{"compound": "h-BN", "space_group": "P63/mmc", "system": "C on B's site, net spin 1 μB at charge 0 and 0 μB at charge -1", "method": "DFT-r2SCAN", "remark": "this method missed its lab check", "transition level above valence band (0/-1) [eV]": 4.78, "transition level below conduction band (0/-1) [eV]": 0.01}
{"compound": "zircon-type hafnium silicate", "system": "Be_Hf defect", "method": "DD-RSH-CAM", "remark": "a charge may not be stable", "emission width at 300 K (electron capture at charge -1) [eV]": 0.91}
{"compound": "bare β-Ga2O3(010)", "system": "ordered monolayer of the phosphonic acid C4H11O3P (R-PO(OH)2 → RPO3H* + H*, R = butyl, H* on a surface anion), 2.91 molecules per nm², 2 per cell", "method": "r²SCAN+rVV10 on rev-vdW-DF2 geometries", "remark": "not checked against measurements; the uncoated surface has a lower, rebuilt form; protons moved, so the layer isn't quite the equation's product; includes a rearrangement of the surface", "reaction energy per molecule (from the uncoated surface and the gas, negative if favourable) [eV]": -4.50}
{"compound": "gaseous c-C4F8O", "system": "name: octafluorotetrahydrofuran", "method": "G0W0@ωB97X-D3(BJ)//ωB97X-D3(BJ)", "remark": "not checked against measurements", "binding energy of occupied level 16 (counted from the highest, with levels of like energy grouped) [eV]": 27.5, "binding energy of occupied level 17 (counted from the highest, with levels of like energy grouped) [eV]": 34.9, "binding energy of occupied level 18 (counted from the highest, with levels of like energy grouped) [eV]": 39.2, "binding energy of occupied level 20 (counted from the highest, with levels of like energy grouped) [eV]": 40.3, "binding energy of occupied level 21 (counted from the highest, with levels of like energy grouped) [eV]": 41.1}
{"compound": "Ru atom replacing Si at the coincident-lattice interface between tetragonal MoSi2(110) and the Si-terminated (111) face of 3C-SiC", "system": "A = 0.71 nm² per solute, coincidence lattice of 4:9 surface meshes, azimuthal rotation 0.1°, SiC strained by -2% and -2.3%", "method": "DFT-r2SCAN", "remark": "not checked against measurements; an idealized interface, with no sites tried inside the SiC; may not be fully relaxed; includes a transfer of charge that parted faces wouldn't have", "free-surface segregation energy from a substitutional site in bulk MoSi2 (negative if bound) (solute on the SiC fracture surface) [eV]": -2.34}
{"compound": "aqueous-phase H2O2 oxidation of the Ge-Ge bond in a Ge(GeH3)(SiH3)(OH)-GeH3 cluster representing SiGe", "system": "concerted oxidation with 3 additional explicit waters, etchant concentration 1 mol L⁻¹", "method": "r²SCAN-D4/SMD//B3LYP-D4", "remark": "this method missed its lab check", "Gibbs energy of the reactant complex relative to the separated reactants (25 °C) [kJ/mol]": 17.2, "Gibbs energy of the transition state relative to the separated reactants (2 Ge-O bonds form, Ge-Ge breaks and O-O breaks, 25 °C) [kJ/mol]": 108.9, "Gibbs energy of the product complex relative to the separated reactants (25 °C) [kJ/mol]": -346.1}
{"compound": "α-alumina", "space_group": "R-3c, rhombohedral", "system": "F_O-F_O, charge -1, spin 1/2, about C1 symmetry, nucleus: O with 4 Al at 1.80 to 2.06 Å, 2.97 Å from the atom with the most spin", "method": "r²SCAN on HSE06 geometries", "remark": "this charge is never the stable one; the sign means little, as η is near 1", "quadrupole coupling eQVzz/h of ¹⁷O [MHz]": 2.22}
{"compound": "the aqueous cleavage of the Si-Si bond of Si(SiH3)F2-SiH3 (a cluster model of silicon) by HF2⁻", "system": "6 further explicit waters, etchant at 1 mol/L, associative path", "method": "PBE0-D3(BJ)/SMD//B3LYP-D4", "remark": "this method missed its lab check; the change with temperature is unreliable; rough, as its top isn't a saddle; B3LYP-D4 and ωB97M-V disagree, so the saddle may be misplaced", "log10 of the Eyring rate per bond in s⁻¹ (80 °C, 1 mol/L of etchant)": 3.2}
{"compound": "bare (0001)-oriented ruthenium surface", "system": "N atom (bonded to 2 C and Ta, and to Ru of the surface; one of 3 alike) of intact adsorbed Ta(NMe2)5, surface coverage 0.99 nm⁻²", "method": "PBEsol ΔSCF on r²SCAN+rVV10 geometries", "remark": "not checked against measurements; at best metastable, as a reacted form is lower", "core-level N 1s binding-energy shift (relative to N bonded to 2 C and Ta in gaseous Ta(NMe2)5, a mean over 5 such atoms, after adding the adsorbate-free surface's work function) [eV]": 0.65}
{"compound": "short-circuited TiN(111)/Hf0.5Zr0.5O2(001)/TiN(111) capacitor with a polar Pca2_1 film and Ti-terminated electrodes", "system": "8 cation planes thick, ordered alloy, rock-salt TiN strained to fit the film, single domain, polarization counted from cubic fluorite, with Al in place of all the outermost cations and 1/2 O removed for each outermost cation at its top interface, polarized away from the top interface", "method": "r²SCAN+rVV10", "remark": "the same calculation in HSE06 missed its lab check; the film became distorted at an interface", "electron barrier (interface that the polarization points away from) [eV]": 1.52, "electron barrier (interface that the polarization points toward) [eV]": 0.37, "hole barrier (interface that the polarization points away from) [eV]": 3.07, "hole barrier (interface that the polarization points toward) [eV]": 4.21}
{"compound": "aqueous-phase acidic hydrolysis of the silicon–nitrogen bond by H3O⁺ in silicon nitride modeled as the SiF3-N(SiH3)2 cluster", "system": "2 extra explicit H2O, [etchant] = 1 M, associative pathway", "method": "LC-ωPBE-D3(BJ)/SMD//B3LYP-D4", "remark": "this method missed its lab check; ωB97M-V's Si-N barriers are far below those from measured etch rates", "Gibbs energy barrier at 25 °C (largest rise from the reactants or any minimum reached first) [kJ/mol]": 70.6, "log10 of the Eyring rate per bond in s⁻¹ (25 °C, 1 mol/L of etchant)": 0.4}
{"compound": "SiH2Cl2* → SiH2Cl* + Cl* on Si-terminated PtSi(011) (b < a < c) with 15.8 Si nm⁻² preadsorbed", "system": "1.58 nm² surface supercell", "method": "rev-vdW-DF2", "remark": "the search may have missed a lower arrangement of the layer", "Si-Cl distance in the transition state (breaking bond) [Å]": 2.21, "magnitude of the transition state's imaginary frequency (rigid slab) [cm-1]": 83, "net Bader charge on the adsorbate in the transition state [e]": -0.32, "zero-point correction to the forward barrier [eV]": -0.02}